First-principles data

Ca5Sn2 (space group Cccm) (ion: Ca, by: vacancy, directions: 1) was studied in a learned potential (on structures that it relaxed and DFT didn't), where its MLIP migration energy for vacancy-mediated Ca diffusion along the most favorable pathway equals 0.51 eV.